1. SnSi4Ge2C in Cm, -3% biaxial strain in the (001) plane: PET-OMat-S (machine-learned potential) (remark: without LO-TO splitting) highest zone-center phonon 721 cm-1
2. hexagonal LaZnSi in P-6m2, No. 187, +3% biaxial strain in the (0001) plane, other dimensions held: DFT-HSE06 (remark: without LO-TO splitting) highest zone-center phonon 278 cm-1